[r²SCAN+rVV10] Fm-3m PtSn2(111) grown on Fm-3m CdO(100): shortest distance across = 2.14 Å, interface dipole = 0.433 eV
[r²SCAN+rVV10] Fd-3m YPt2(110) grown on Fm-3m Cu(110), coincidence cell 3: work of separation = 3.18 J/m², shortest distance across = 2.41 Å, contact potential = -0.0931 eV
[r²SCAN with HSE06 band edges] Er/AlAs(001) stack (remark: this method failed a lab check: a barrier's change between two contacts on one III–V crystal; this method failed a lab check: a barrier's change between two nitrides or other such compounds on Si or Ge; 4f levels left out): electron barrier = 0.254 eV, hole barrier = 1.74 eV
[r²SCAN+rVV10 with HSE06 band edges] film of Au(111) on Ta2O5(100) (B-type pentoxide structure): electron barrier = 0.842 eV [experiment: Au on Ta2O5: Schottky barrier for electrons = 1.6 eV (film, 298 K, gas-anodized oxide, Schottky emission)]
[r²SCAN+rVV10 with HSE06 band edges] Fd-3m Ge(110) with an Ia-3 La2O3(110) overlayer: valence offset (film less substrate) = -3.05 eV, conduction offset (film less substrate) = 1.19 eV
[r²SCAN+rVV10] I41md NbP(103) on Fm-3m RbF(100): shortest distance across = 2.05 Å, interface dipole = 2.46 eV
[r²SCAN+rVV10 with HSE06 band edges] F-43m InP(110) with a P2_1/c Ca3WO6(10-1) overlayer: valence offset (film less substrate) = -2.62 eV, conduction offset (film less substrate) = 0.621 eV
[r2SCAN meta-GGA] a-Ge0.9Si0.1O1.71N0.19/GaN stack (remark: a learned potential made the glass): insulator density = 3.58 g/cm³, insulator's optical permittivity = 2.75